DFT results

Crystal	Symmetry	System	experiment	Theory	Remark	Result
Co₃Pt₂Al	P4/mmm	-	-	EAM (force field)	-	elastic constant C44 80.68 GPa; Poisson's ratio (Hill average) 0.347; longitudinal speed of sound in a polycrystal 4.442 km/s; transverse speed of sound in a polycrystal 2.148 km/s; elastic Debye temperature 304.6 K
ScNi4Ga	Cmmm	neutral Sc vacancy, 36-atom cell	-	HSE06 hybrid DFT	-	density of states within about 0.4 eV of the Fermi level 0.430 states/eV per atom
Y₅Ag	P4/mmm	-	-	DFT (PBEsol)	-	volume 28.4 Å³ per atom
Cr2O3	-	(010) film, about 8 Å thick, with Al for the outermost Cr	-	HSE06 hybrid DFT	-	largest spin moment on one atom 2.861 μB
W3MoGe2Si6	Pm	neutral Si vacancy (next to 4 Ge, 1 Mo, 1 Si and 4 W), 24-atom cell, from the pure elements	-	rev-vdW-DF2	doubtful: it includes the strain energy of another functional's geometry	defect formation energy 1.95 eV
AmCl₃	P6₃/m	-	formation enthalpy -251.3 kcal/mol (298 K)	DFT (PBEsol)	-	energy of formation -2.07 eV per atom
KNaTa₂O₆	Amm2	Ti-on-Ta substitution, 1 in 6	-	DFT (PBEsol)	doubtful	net spin moment of the cell 0.311 μB; largest spin moment on one atom 0.031 μB
YLu₅Ru₄Ni₂	I4/mmm	-	-	vdW-DF2	doubtful: it includes the strain energy of another functional's geometry	energy of formation -0.51 eV per atom